DFT results

## MgGeO₂ in P4mm
rev-vdW-DF2 results
remark: doubtful: the cell is unstable against strain in DFT
elastic constant C11: 69.32 GPa
elastic constant C12: 82.22 GPa
elastic constant C13: 4.50 GPa
elastic constant C33: 15.93 GPa
elastic constant C44: -9.58 GPa

## Ti₂TaRu₃ in P4/mmm
SevenNet-l3i5 (machine-learned potential) results
elastic constant C11: 300.8 GPa
elastic constant C12: 198.9 GPa
elastic constant C13: 213.0 GPa
elastic constant C33: 298.9 GPa
elastic constant C44: -27.19 GPa

## Cs₂Zn₃N₂Se in P6/mmm
MACE-MPA-0+D3(BJ) (machine-learned potential) results
elastic constant C11: 60.93 GPa
elastic constant C12: 62.51 GPa
elastic constant C13: -0.58 GPa
elastic constant C33: 38.02 GPa
elastic constant C44: -11.23 GPa

## CoNi₃W₈ in Pm3̄m
SevenNet-0 (machine-learned potential) results
elastic constant C11: 233.8 GPa
elastic constant C12: 205.8 GPa
elastic constant C44: -63.32 GPa